First-principles data

Calculations on migration of the Pd_Ni–V_Ni pair in B31 nickel monosilicide (path: the lowest for long-range travel) with r2SCAN meta-GGA (remark: a rival form or path lies close; not checked against measurements) yield a lowest eigenvalue of the saddle-point elastic dipole tensor relative to the orientation-averaged ground state (positive for lattice expansion) of 1.6 eV, an intermediate principal value of the saddle-point elastic dipole tensor relative to the orientation-averaged ground state (positive = expansive) of 5.5 eV and a ΔP_max, largest principal elastic dipole of the transition state after subtracting the orientation-averaged ground-state dipole (positive for dilatation of the crystal) of 8.2 eV.
With HSE06 hybrid DFT, we obtain for Ga_i diffusion in diamond (carbon) (path: the lowest for long-range travel along one line, charge +1) (remark: a rival form or path lies close; the same calculation in r2SCAN missed its lab check) a lowest eigenvalue of the saddle-point elastic dipole tensor relative to the orientation-averaged ground state (positive for lattice expansion) of -35.1 eV, an intermediate principal value of the saddle-point elastic dipole tensor relative to the orientation-averaged ground state (positive = expansive) of -15.2 eV and a ΔP_max, largest principal elastic dipole of the transition state after subtracting the orientation-averaged ground-state dipole (positive for dilatation of the crystal) of 36.4 eV.